| Compound | Symmetry | Case | Functional | Calculated energy band gap [eV] |
|---|---|---|---|---|
| TaZrTiSe6 | P3m1 | -0.75% biaxial strain in the (0001) plane | optB88-vdW | 0.00 |